Simulation summary

SrZnNpO5 (space group C2/c) by r²SCAN shifted to the HSE06 gap → refractive index in the long-wavelength limit 1.99, ε∞ 3.98, refractive index at a wavelength of 589 nm 2.05, birefringence in the long-wavelength limit 0.076, birefringence (λ = 589 nm) 0.075, V-number 24